Simulation summary

Task: estimate the r²SCAN + Landauer transport result for Ta solute at the Σ9 (114)[1$\bar{1}$0] STGB in bcc W (sitting substitutionally on W positions, solute excess counted as 4.69 solute atoms per nm²) (remark: this method missed its lab check on pure metals' clean boundaries; may not be converged).
Answer: specific resistance added to the clean boundary's -0.11 fΩ m², specific resistance 1.21 fΩ m², mean electron reflection probability 51.3 % and Landauer conductance per area 0.4230 ×10¹⁵ S/m²

Q: What does LAK + Landauer transport give for Si at the Σ7 (321) symmetric tilt boundary with a [$\bar{1}$11] tilt axis in fcc copper (sitting substitutionally on Cu positions, solute excess counted as 1.05 solute atoms per nm²) (remark: the same calculation in r2SCAN missed its lab check on pure metals' clean boundaries; may not be converged)?
A: The specific resistance added to the clean boundary's is 0.030 fΩ m², the specific resistance is 0.192 fΩ m², the mean electron reflection probability is 18.0 % and the Landauer conductance per area is 0.9364 ×10¹⁵ S/m².

Q: What does LAK + Landauer transport give for F at the Σ7 (321) symmetric tilt boundary with a [$\bar{1}$11] tilt axis in fcc iridium (sitting substitutionally on Ir positions, solute excess counted as 1.21 solute atoms per nm²) (remark: the same calculation in r2SCAN missed its lab check on pure metals' clean boundaries; may not be converged)?
A: The specific resistance added to the clean boundary's is 0.006 fΩ m², the specific resistance is 0.823 fΩ m², the mean electron reflection probability is 61.8 % and the Landauer conductance per area is 0.7518 ×10¹⁵ S/m².